Calculated properties

TiNi2Al5 (I4/mmm) / SG4 / near-Fermi-level density of states (DOS, window half-width ≈ 0.2 eV) 0.307 states/eV per atom / Voigt–Reuss–Hill shear modulus 90.62 GPa / Hill-averaged Young's modulus 221.4 GPa / elastic constant C11 246.3 GPa / elastic constant C12 59.62 GPa / elastic constant C13 89.18 GPa
Co2NiIn (P4/mmm) / HSEsol / near-Fermi-level density of states (DOS, window half-width ≈ 0.2 eV) 0.311 states/eV per atom / spin polarization near E_F -12.15 % / maximum site-projected spin moment 2.183 μB
TiIrCuIn (F-43m), +1.6% biaxial strain in the (111) plane / SCAN / near-Fermi-level density of states (DOS, window half-width ≈ 0.2 eV) 0.789 states/eV per atom / mean carrier speed at the Fermi energy 3.132 10⁵ m/s
MoPtAl (Cmmm) / PBEsol / near-Fermi-level density of states (DOS, window half-width ≈ 0.2 eV) 0.495 states/eV per atom / Voigt–Reuss–Hill shear modulus 59.30 GPa / Hill-averaged Young's modulus 162.7 GPa / ν (Hill average) 0.372 / longitudinal acoustic velocity (polycrystalline average) 4.978 km/s / isotropic aggregate V_S 2.247 km/s
Ru3Pt2Ag (Cm), -0.5% biaxial strain in the (001) plane / r²SCAN / near-Fermi-level density of states (DOS, window half-width ≈ 0.2 eV) 1.063 states/eV per atom / strain energy 1.156 meV per atom / ⟨σ_∥⟩ (tension positive) -2.535 GPa
Sc6FeAg2 (Amm2), (010) plane strained biaxially by +1.6%, remaining dimensions unchanged / LDA / near-Fermi-level density of states (DOS, window half-width ≈ 0.2 eV) 1.630 states/eV per atom
BaHgGe (P6_3/mmc), fixed BaHgSn cell / SG4 (remark: doubtful) / near-Fermi-level density of states (DOS, window half-width ≈ 0.2 eV) 0.148 states/eV per atom
MnRh2Al (P4/mmm) / vdW-DF2 / near-Fermi-level density of states (DOS, window half-width ≈ 0.2 eV) 0.469 states/eV per atom / mean carrier speed at the Fermi energy 3.126 10⁵ m/s / spin polarization near E_F 65.50 % / maximum site-projected spin moment 3.376 μB
TiNiSi2 (Pmn2_1) / BEEF-vdW / near-Fermi-level density of states (DOS, window half-width ≈ 0.2 eV) 0.392 states/eV per atom
CrGa3 (I4/mmm) / HISS (remark: not the ground state) / near-Fermi-level density of states (DOS, window half-width ≈ 0.2 eV) 0.324 states/eV per atom / spin polarization near E_F -0.71 % / maximum site-projected spin moment 4.045 μB
Fe5PtPdNi (Amm2) / PBEsol / near-Fermi-level density of states (DOS, window half-width ≈ 0.2 eV) 0.902 states/eV per atom / spin polarization near E_F -48.52 % / maximum site-projected spin moment 2.667 μB
Mo2CrMn (Fm-3m) / PBEsol+SOC / near-Fermi-level density of states (DOS, window half-width ≈ 0.2 eV) 1.038 states/eV per atom